Calculated properties

When an O atom (bonded to 2 Ga and 1 Zn; to 1 In, 2 Ga and 1 Zn without the defect; 1.56 Å from the defect) at an O vacancy (charge +2; the missing O was bonded to 1 In, 2 Ga and 1 Zn; nearest metals In at 1.9 Å, Ga at 2.2 Å, Zn at 2.2 Å, Ga at 2.3 Å and Zn at 2.9 Å) in a-In–Ga–Zn–O with cation ratio In:Ga:Zn = 2:1:1 is calculated with r2SCAN meta-GGA (remark: not checked against measurements; a learned potential made the glass; without the cell's charged background, about 0.2 eV higher per unit of positive charge; with the core hole its sign may differ), the initial-state O 1s core-level binding energy shift relative to the O average in the defect-free film is 0.62 eV and the initial-state O 1s core-level shift (CLS) from the same atom's binding energy in the pristine structure is 0.57 eV.